When Y<sub>4</sub>CNSe<sub>2</sub> in P2/m, #10 is calculated with vdW-DF3-opt2, the density of electronic states g(E) within roughly 0.4 eV on either side of the Fermi level is 0.256 states/eV per atom.
When a substitutional lead impurity at the gallium site in Cr<sub>2</sub>GaC MAX phase in P6<sub>3</sub>/mmc, #194 (12.5% Pb doping) is calculated with r²SCAN, the density of electronic states g(E) within roughly 0.4 eV on either side of the Fermi level is 0.540 states/eV per atom, the spin polarization near the Fermi level is 18.61 % and the max. atomic spin moment m<sub>s</sub> is 2.061 Bohr magnetons.
When a neutral missing copper atom (site 2 of 3) in Pt-Cu compound PtCu<sub>3</sub> in C2/m, #12 (calculated in a cell of 32 atoms) is calculated with SOGGA, the density of electronic states g(E) within roughly 0.4 eV on either side of the Fermi level is 0.378 states/eV per atom.
When a substitutional tungsten impurity at the vanadium site (site 2 of 4) in Nb-V-Al compound Nb<sub>3</sub>V<sub>8</sub>Al in P3m1, #156 (site fraction 1/24) is calculated with HSE12s, the density of electronic states g(E) within roughly 0.4 eV on either side of the Fermi level is 0.857 states/eV per atom.
When a substitutional lithium impurity at the palladium site in yttrium palladium zinc germanide (YPdZnGe<sub>2</sub>) in I-4m2, #119 (site fraction 1/5) is calculated with r2SCAN+SOC, the density of electronic states g(E) within roughly 0.4 eV on either side of the Fermi level is 0.214 states/eV per atom.
When a neutral missing titanium atom in Ti-Nb-Zn compound Ti<sub>2</sub>NbZn in I4/mmm, #139 (calculated in a cell of 36 atoms) is calculated with HISS, the density of electronic states g(E) within roughly 0.4 eV on either side of the Fermi level is 0.630 states/eV per atom.
When a substitutional tin impurity at the aluminum site (site 1 of 3) in Ru-Cu-Al compound RuCu<sub>4</sub>Al<sub>10</sub> in I4/mmm, #139 (site fraction 1/20) is calculated with vdW-DF2, the density of electronic states g(E) within roughly 0.4 eV on either side of the Fermi level is 0.368 states/eV per atom.
When a substitutional selenium impurity at the iridium site in iridium oxide (IrO<sub>2</sub>) in Pa-3, #205 (25% Se doping) is calculated with PBEsol, the density of electronic states g(E) within roughly 0.4 eV on either side of the Fermi level is 0.550 states/eV per atom.
We ran BEEF-vdW on the Rh-Cu-In compound RhCu<sub>2</sub>In in P4/mmm, #123 and found that its density of electronic states g(E) within roughly 0.4 eV on either side of the Fermi level is 0.281 states/eV per atom.
We ran HSE12s on titanium molybdenum nitride (TiMo<sub>3</sub>N<sub>4</sub>) in P6<sub>3</sub>/mmc, #194 and found that its density of electronic states g(E) within roughly 0.4 eV on either side of the Fermi level is 0.393 states/eV per atom.
When zinc lead selenide (ZnPbSe<sub>2</sub>) in P4/mmm, #123 is calculated with HSE06, the density of electronic states g(E) within roughly 0.4 eV on either side of the Fermi level is 0.167 states/eV per atom, the G<sub>VRH</sub> is 28.25 GPa, the isotropic Young's modulus in the Voigt–Reuss–Hill (VRH) scheme is 72.66 GPa, the energy relative to the composition-weighted average of PbSe and ZnSe in their Fm-3m forms is 174.7 meV/atom, the VRH Poisson's ratio is 0.286 and the longitudinal wave speed c<sub>L</sub> in a polycrystal is 3.601 km/s.
We ran PBEsol on neutral interstitial hydrogen in Mg-Au-Zn compound Mg<sub>3</sub>Au<sub>2</sub>Zn<sub>2</sub> in Cmmm, #65 (calculated in a cell of 28 atoms) (remark: doubtful) and found that its density of electronic states g(E) within roughly 0.4 eV on either side of the Fermi level is 0.255 states/eV per atom.
When a neutral missing aluminum atom (next to 6 Al, 2 Ga and 4 Zn) in Zn-Ga-Al compound Zn<sub>2</sub>Ga<sub>2</sub>Al<sub>3</sub> in P-1, #2 (calculated in a cell of 28 atoms) is calculated with HSE06, the density of electronic states g(E) within roughly 0.4 eV on either side of the Fermi level is 0.322 states/eV per atom.
When a substitutional beryllium impurity at the germanium site in hafnium germanide (Hf<sub>3</sub>Ge<sub>2</sub>) in P4/mbm, #127 (site fraction 1/12) is calculated with HSE06, the density of electronic states g(E) within roughly 0.4 eV on either side of the Fermi level is 0.526 states/eV per atom.
When a neutral missing indium atom (site 5 of 6) in In<sub>6</sub>GaTe<sub>4</sub>Se<sub>3</sub> in Cm, #8 (calculated in a cell of 42 atoms) is calculated with optB88-vdW, the density of electronic states g(E) within roughly 0.4 eV on either side of the Fermi level is 0.361 states/eV per atom.
We ran HSE06 on a substitutional nickel impurity at the gold site (next to 6 Sb) in Au<sub>4</sub>GeSb<sub>3</sub> in Pm-3m, #221 (site fraction 1/16) and found that its density of electronic states g(E) within roughly 0.4 eV on either side of the Fermi level is 0.354 states/eV per atom.
We ran r2SCAN+SOC on Cd substituting for Cu (next to 2 Co, 6 Cu and 6 Ti) in Ti4CoCu3 in P4mm (1 in 12) and found that its density of electronic states g(E) within roughly 0.4 eV on either side of the Fermi level is 0.830 states/eV per atom.
When a substitutional phosphorus impurity at the arsenic site (site 1 of 3) in strontium gold copper arsenide (Sr<sub>2</sub>AuCu<sub>3</sub>As<sub>4</sub>) in P-4m2, #115 (site fraction 1/16) is calculated with r²SCAN, the density of electronic states g(E) within roughly 0.4 eV on either side of the Fermi level is 0.337 states/eV per atom.
We ran HISS on a substitutional zirconium impurity at the vanadium site in V-Co compound VCo<sub>3</sub> in Pm-3m, #221 (site fraction 1/8) and found that its density of electronic states g(E) within roughly 0.4 eV on either side of the Fermi level is 0.260 states/eV per atom.
We ran PBEsol on Er<sub>4</sub>Co<sub>4</sub>BC<sub>3</sub> in Fmmm, #69 and found that its density of electronic states g(E) within roughly 0.4 eV on either side of the Fermi level is 2.058 states/eV per atom, its spin polarization near the Fermi level is -73.67 % and its max. atomic spin moment m<sub>s</sub> is 2.671 Bohr magnetons.
When a substitutional silicon impurity at the gallium site (4-fold site) in In<sub>4</sub>Ga<sub>2</sub>N<sub>5</sub>As in P1, #1 (site fraction 1/4) is calculated with HSEsol, the density of electronic states g(E) within roughly 0.4 eV on either side of the Fermi level is 0.080 states/eV per atom.
When a substitutional cadmium impurity at the indium site in Rh-Pt-In compound Rh<sub>2</sub>PtIn in I4/mmm, #139 (site fraction 1/8) is calculated with r2SCAN-L, the density of electronic states g(E) within roughly 0.4 eV on either side of the Fermi level is 1.109 states/eV per atom.
When a substitutional platinum impurity at the ruthenium site (next to 4 Al and 4 Ti) in Ti-Ru-Al compound Ti<sub>3</sub>Ru<sub>4</sub>Al in Pmmm, #47 (site fraction 1/16) is calculated with vdW-DF3-opt2, the density of electronic states g(E) within roughly 0.4 eV on either side of the Fermi level is 0.287 states/eV per atom.
When a substitutional aluminum impurity at the palladium site in pyrite-type PdF<sub>2</sub> (site fraction 1/8) is calculated with PBEsol, the density of electronic states g(E) within roughly 0.4 eV on either side of the Fermi level is 0.780 states/eV per atom.
We ran WC on a neutral zinc self-interstitial in Mg-Y-Ir-Zn compound Mg<sub>3</sub>Y<sub>3</sub>Ir<sub>2</sub>Zn in P31m, #157 (calculated in a cell of 27 atoms) and found that its density of electronic states g(E) within roughly 0.4 eV on either side of the Fermi level is 0.633 states/eV per atom.
We ran r²SCAN on ZrTi2Te6 in P-31m and found that its density of electronic states g(E) within roughly 0.4 eV on either side of the Fermi level is 0.442 states/eV per atom.
When a substitutional thallium impurity at the tin site in lanthanum tin oxide (La<sub>5</sub>Sn<sub>2</sub>O<sub>12</sub>) in C2/m, #12 (site fraction 1/4) is calculated with r2SCAN+SOC, the density of electronic states g(E) within roughly 0.4 eV on either side of the Fermi level is 0.890 states/eV per atom.
We ran HISS on a neutral missing antimony atom (site 3 of 4) in zirconium palladium antimonide (Zr<sub>3</sub>Pd<sub>4</sub>Sb<sub>4</sub>) in P1, #1 (calculated in a cell of 33 atoms) and found that its density of electronic states g(E) within roughly 0.4 eV on either side of the Fermi level is 0.243 states/eV per atom.
When a substitutional palladium impurity at the tin site in zeta′-Au<sub>5</sub>Sn (site fraction 1/4) is calculated with LDA (remark: doubtful), the density of electronic states g(E) within roughly 0.4 eV on either side of the Fermi level is 0.364 states/eV per atom.
When a neutral Se vacancy in Sc2BiSe in R3m (28-atom cell) is calculated with vdW-DF3-opt2, the density of electronic states g(E) within roughly 0.4 eV on either side of the Fermi level is 0.682 states/eV per atom.
When a substitutional zinc impurity at the aluminum site (next to 8 Al, 4 Co, 1 Cu and 1 Ru) in Ru-Co-Cu-Al compound RuCo<sub>3</sub>CuAl<sub>3</sub> in P4mm, #99 (site fraction 1/12) is calculated with HSE06, the density of electronic states g(E) within roughly 0.4 eV on either side of the Fermi level is 0.310 states/eV per atom, the spin polarization near the Fermi level is -20.67 %, the net spin magnetization integrated over the cell is 19.69 Bohr magnetons and the max. atomic spin moment m<sub>s</sub> is 2.175 Bohr magnetons.
When Al substituting for Pb in La2Pd2Pb in P4/mbm (1 in 6) is calculated with GAM, the density of electronic states g(E) within roughly 0.4 eV on either side of the Fermi level is 0.758 states/eV per atom.